Simulation summary

- Y at the [1-10] Σ11 (332) symmetric tilt grain boundary in bcc Mo, one segregated atom for every 0.93 nm² of boundary: r2SCAN (remark: this method missed its lab check) solute segregation energy to the lowest-energy site from a substitutional site in bulk Mo (negative if bound) -1.52 eV